Calculated properties

Q: What does ωB97M-V//ωB97X-D3(BJ) give for gaseous RhH(OAc)2 (name: bis(acetato)hydridorhodium)?
A: The Rh 4d character of the added electron's orbital in the geometry-optimised anion is 89 %, the O 2p character of the added electron's orbital in the geometry-optimised anion is 8 % and the RMS orbital radius of the additional electron in the relaxed negative ion is 1.2 Å.

Task: estimate the r2SCAN+rVV10 result for the reaction Si-O + CH3OH → Si-OCH3 + H-O of one molecule with one Si-O bond in SiO2 in non-crystalline form (single reaction site picked for a low TS: breaking bond 1.64 Å, first shell of attacked Si 4 O, first shell of leaving O 2 Si, angle at leaving atom 128°) (remark: a learned potential made the glass).
Answer: ΔZPE of the pre-reaction complex (vs. free molecule + bare glass) 0.08 eV, ZPE(TS) − ZPE(free gas) − ZPE(empty glass) -0.02 eV and ZPE correction to the reaction energy (from the gas-phase molecule and pristine glass) 0.07 eV

Q: What does PBEsol ΔSCF on r2SCAN+rVV10 geometries give for an O atom (bonded to C, and to Ru of the surface; one of 3 alike) of intact adsorbed W(CO)6 on bare (0001)-oriented ruthenium surface (adsorbed at a surface density of 0.99 × 10¹⁴ per cm²) (remark: its lab check passed, but had no case like this; at best metastable, as a reacted form is lower)?
A: The Fermi-referenced O 1s XPS binding energy calibrated to a single measured peak is 530.96 eV.

Task: estimate the ωB97X-D3(BJ) result for gaseous MoI5⁺ (triplet, rearranged, cation of: molybdenum pentaiodide) (remark: a ground state's spin is unsure).
Answer: shortest Mo–I interatomic distance 2.459 Å

Q: What does harmonic transition-state theory on r2SCAN+rVV10//rev-vdW-DF2 give for the reaction Ir(CH3NC(CH2)NCH3)(CO)2* → Ir(CO)2* + CH3NC(CH2)NCH3* on Si-terminated IrSi(011) (axes b < a < c) (remark: the same calculation in rev-vdW-DF2 missed its lab check on barriers)?
A: The log10 kf(200 °C) in s⁻¹ is 7.0, the log10 kf(300 °C) in s⁻¹ is 8.1, the log10 kf(400 °C) in s⁻¹ is 8.8 and the log10 of the reverse rate constant in s⁻¹ at 300 °C, per site at unit coverages is 3.3.

Task: estimate the LAK on r2SCAN geometries result for an O atom (bonded to 2 Ga and 1 Zn at 1.84 to 1.96 Å) in a-InGaZnO4 model prepared by cooling at 270 K/ps (quenched structure 2, no defects) (remark: such values missed their lab check; a learned potential made the glass).
Answer: ¹⁷O quadrupole coupling constant (C_Q) 4.33 MHz

Task: estimate the ωB97M-V//ωB97X-D3(BJ) result for the gas-phase dissociation CoCp(N2)⁻ → Co(N2)⁻ + Cp (remark: not checked against measurements; spin-contaminated).
Answer: ΔE of dissociation at 0 K 3.48 eV

Task: estimate the DFT-LDA result for polar orthorhombic (Pca21) HfO2 with La on 12.5% of the cation sites and Nb on 12.5% of the cation sites (stress-free, one quasi-random Hf24La4Nb4O64 cell).
Answer: tr(ε^S)/3 (static, relative) 27.2, static k value along the long a-axis at fixed strain 22.7, κ along b (static, fixed strain) 28.5 and static dielectric constant along the polar c axis at fixed strain 30.6

Task: estimate the r2SCAN-D4//ωB97X-D3(BJ) result for the gas-phase ion-pair formation e⁻ + SbH2(OMe) → SbH(OMe)⁺ + H⁻ + e⁻ (remark: not checked against measurements).
Answer: thermochemical reaction threshold ΔE(0 K) 9.75 eV

Task: estimate the transition-state theory on r2SCAN+rVV10 result for H2O adsorbed on a full inhibitor layer of methanesulfonic acid (bound by MeSO3H → CH3SO3* + ½ H2; 5.4 per nm²) on Cu (111), bare (A = 1.48 nm², P = 10 Pa) (remark: this method missed its lab check on layers' densities and losses; includes a rearrangement of the surface).
Answer: log10 of the equilibrium fractional coverage by the intact molecule at 250 °C, ignoring reactions -7.2

Q: What does a collision-limit estimate on ωB97M(2)//PBE0-D3(BJ) give for the gas-phase reaction Ir(thd)(C2H4)2 → Ir(C2H4)2 + thd (thd: 2,2,6,6-tetramethyl-3,5-heptanedionato) (remark: not checked against measurements)?
A: The upper-bound log10 k(p→∞) at 200 °C, with k in s⁻¹ is -22.7, the upper-bound log10 k(p→∞) at 300 °C, with k in s⁻¹ is -14.9 and the upper-bound log10 k(p→∞) at 400 °C, with k in s⁻¹ is -9.4.

Task: estimate the ωB97M-V//ωB97X-D3(BJ) result for gaseous pyrazine.
Answer: ΔE_relax (cation, neutral geometry → cation geometry) -0.42 eV

Q: What does HSE06 on r2SCAN geometries give for an H atom (neighbours Zn at 1.67 Å (which has 3 O), Zn at 1.70 Å (4 O); nearest O at 2.57 and 2.63 Å) at interstitial H (charge 0; as H on metal; nearest metals Zn at 1.7 Å, Zn at 1.7 Å, Zn at 3.3 Å, Ga at 3.4 Å and In at 3.5 Å) in a-In–Ga–Zn–O with cation ratio In:Ga:Zn = 1:1:4 (remark: a learned potential made the glass; the structure isn't a minimum in HSE06; this form is never the stable one in HSE06)?
A: The ¹H a_iso is 597 MHz, the ¹H hyperfine coupling tensor principal component (smallest in magnitude) is 595 MHz, the ¹H A-tensor principal value (middle by absolute value) is 596 MHz and the principal hyperfine parameter Aii of ¹H (largest in magnitude) is 599 MHz.

Q: What does PBEsol ΔSCF on HSE06 geometries give for an O atom (bonded to 1 Al at 1.81 Å and 4 Hf at 2.06 to 2.71 Å; 2.3 Å from the defect's centre; 0.5 Å into the amorphous HfO2 from the interface) at an O vacancy (charge -1; spin moment 1 μB; 1.7 Å into the amorphous HfO2 from the interface) in a stack of a-HfO2/a-Al2O3 stack (remark: atoms' shifts narrowly missed their lab check; one small model of the interface; includes a wider rearrangement of the stack)?
A: The O 1s binding-energy shift excluding final-state screening, vs. the same atom with no defect is 0.07 eV and the screening part of the defect-induced O 1s core-level shift (same atom, with vs. without the defect) is -0.27 eV.

Q: What does rev-vdW-DF2 give for an adlayer of CH2CHCH2 on Co/Si-terminated CoSi(100) (1.17 nm² cell)?
A: The Φ at 6.8 adsorbates per nm² is 4.26 eV and the average net Bader charge on each adsorbate at 6.8 nm^-2 is -0.54 e.

Q: What does r2SCAN on HSE06 geometries give for molybdenum at an interstitial site (Mo_{i}) in monoclinic HfO2 [No. 14] (charge -3, spin 1/2, about C1 symmetry, nucleus: Hf with 7 O at 2.04 to 2.25 Å, 4.4 Å from the atom with the most spin) (remark: hardly checked against measurements for such a metal; this charge is never the stable one; the orbital term is left out, and may be large; the isotropic part lacks core polarization)?
A: The isotropic component of the ¹⁷⁷Hf hyperfine tensor is 12.7 MHz and the axial part (A∥ − A_iso)/2 of the ¹⁷⁷Hf hyperfine tensor is 0.70 MHz.

Q: What does transition-state theory on r2SCAN+rVV10 give for the reaction [C4H9O3P]H* + HfCp2Me2 → [C4H9O3P]Hf(C5H5)2Me* + CH4 (HfCp2Me2 = bis(cyclopentadienyl)dimethylhafnium) at a full inhibitor layer of butylphosphonic acid (bound by BuPO3H2 → PC4H10O3* + ½ H2; 5.4 per nm²), less one molecule per cell, on W (110), bare (A = 1.48 nm², P = 10 Pa) (remark: not checked against measurements; the reference layer relaxed to a lower form; with estimated vibrations)?
A: The common logarithm of the rate coefficient for the reverse process (per second) at 250 °C is 8.2 and the lg of the reactive collision probability at the surface at 250 °C is -19.8.

Task: estimate the HSE06-D3(BJ)//r2SCAN+rVV10 with a ωB97M-V cluster correction result for the etch step (*N)2(*NH)SiCl + HCl(g) → (*N)2SiCl2···*NH2 (HCl adding across the Si-N back bond (to *NH)) on β-Si3N4(0001) with 6.0 Cl and 6.0 NH per nm² (1.50 nm² cell) (remark: r2SCAN+rVV10 missed its lab check on barriers).
Answer: reaction barrier measured from the adsorbed initial state 2.04 eV, ΔE‡ measured from the separated reactants 1.88 eV, reverse barrier height 0.08 eV and overall Ea (max. rise from any state to a later state) 2.04 eV

Q: What does scalar-relativistic MP2 give for the Rh + Os system (two neutral atoms in free space) (b = 0 trajectory on the lowest electronic state found, as a function of relative translational energy) (remark: not checked against measurements; lacks spin-orbit coupling, which matters here)?
A: The distance of closest approach at 30 eV is 1.384 Å and the distance of closest approach at 100 eV is 1.169 Å.

Task: estimate the PBE0-D3(BJ)/SMD//B3LYP-D4 result for the aqueous cleavage of the Ga-N bond of Ga(OH)2(H2O)-NH2 (a cluster model of GaN) by acid hydrolysis with H3O⁺ (3 further explicit waters, etchant at 1 mol/L, hydrolysis) (remark: this method missed its lab check; the metal has fewer neighbors than in many solids, so may react far more easily than its film; the metal may hold too few waters; ωB97M-V's barriers on metals are below measured ones).
Answer: overall free-energy barrier ΔG‡ (25 °C, largest climb from the reactants or any earlier minimum) 46.2 kJ/mol and log10(k_Eyring/s⁻¹) per bond at 25 °C with 1 mol/L etchant 4.7

Q: What does LC-ωPBE-D3(BJ)/SMD//B3LYP-D4 with no outer waters give for the aqueous conversion of [CaCl(OH)(H2O)5] (distorted pentagonal bipyramidal, singlet) to [CaCl(OH)(H2O)4] (octahedral, singlet) (balanced with H2O(l)) (remark: not checked against measurements)?
A: The standard Gibbs energy difference (products − reactants) at 25 °C is -12.5 kJ/mol.

Task: estimate the r2SCAN+rVV10 result for the reaction O-H* + Ru(EtCp)2 → O-Ru(EtCp)* + EtCpH (Ru(EtCp)2 = bis(ethylcyclopentadienyl)ruthenium) at a full inhibitor layer of ethanol (bound by EtOH + OH* → C2H5O* + H2O; 4.7 per nm²), less one molecule per cell, on a-Ta2O5 (4.7 OH/nm²) (cell footprint 1.27 nm²) (remark: not checked against measurements; one patch of a glass that a learned potential made; the slab has a lower form).
Answer: ΔE, separated reactants → adsorbed products 0.53 eV and reaction energy to the fully separated products, referenced to the separated reactants 1.24 eV

Q: What does r2SCAN+rVV10//rev-vdW-DF2 give for the elementary step CF3* + * → CF2* + F* on Ir(211) (remark: not checked against measurements)?
A: The surface reaction energy ΔE, each adsorbate in its own cell is -0.83 eV.

Q: What does DFT (PBEsol) give for perovskite-type BaZrO3 in which calcium replaces 6 of the barium atoms in 8 formula units (one special quasirandom structure, stress-free) (remark: not checked against measurements; the perovskite cell's tilts and polarity may come from its cation order)?
A: The excess energy over a mechanical mixture of 0.25 perovskite BaZrO3 and 0.75 perovskite CaZrO3 is 119.1 meV per formula unit.